Computed values

Formula, Space group, System, Method, Remark, Result, measured
Ti5TaN6, C2/m, "(010) surface, 13.5 Å film", DFT-r2SCAN, -, theoretical band-gap energy 0.00 eV, -
Hf3FeRh2, P4/mmm, "(101) surface, 11.9 Å film", DFT (LDA), -, magnetization M 0.03 Bohr magnetons per atom, -
tetragonal SrTiIr, P4/nmm, "vanadium substituting for titanium, site fraction 1/8", DFT-r2SCAN, -, DOS near EF (about ±0.4 eV) 0.882 states/eV per atom, -
Cd2SSe, P3m1, "(11-20) surface, 8.4 Å film", Stillinger-Weber (force field), -, surface energy 0.84 J/m^2, -
triclinic NbGa₅Se₉, P1, pair arrangement: intermediate, WC, doubtful: it includes the strain energy of another functional's geometry, E(pair) − E(isolated defects) 0.005 eV, -
tetragonal ScSnTe, P4/nmm, -, DFT-r2SCAN, -, DOS near EF (about ±0.4 eV) 0.443 states/eV per atom, -
Sr₅Si₄, -, "slab cut parallel to the (010) plane, roughly 7 Å in thickness, outermost Sr sites occupied by Ba", DFT-HSE06, -, theoretical band-gap energy 0.00 eV, -
monoclinic Si₅C, P2/m, "neutral silicon vacancy (VSi) (site 3 of 5), in the silicon-rich limit, using a cell of 24 atoms", TM, doubtful: it includes the strain energy of another functional's geometry, ΔEf 1.45 eV, -
tetragonal TiNi₂Al₅ (100), I4/mmm, 9.8 Å thin film, PET-OMat-S (machine-learned potential), -, surface energy 1.67 J/m^2, -
orthorhombic Ga₂Al₃As₃Sb₂, Imm2, -, PET-OMAD-S (machine-learned potential), -, Voigt–Reuss–Hill shear modulus 31.64 GPa; VRH Young's modulus 80.38 GPa; Voigt-Reuss-Hill Poisson ratio ν_VRH 0.270; HV (empirical estimate) 4.778 GPa; polycrystalline longitudinal sound velocity 4.703 km/s; polycrystalline shear wave velocity 2.639 km/s, -
trigonal InGaP₂ (11-20), P3m1, 6.0 Å thin film, rev-vdW-DF2, -, theoretical min. direct gap 1.320 eV, "bulk Ga0.5In0.5P (alloy, F-43m): band gap 1.9 eV (298 K, direct, random alloy (disordered Ga/In))"
orthorhombic TaCl₃Br, Immm, "neutral bromine interstitial (Brᵢ), cell size N_atoms = 30", r2SCAN+D3(BJ), -, net magnetic moment of the simulation cell (spin only) 1 Bohr magnetons; max. atomic spin moment ms 0.299 Bohr magnetons, -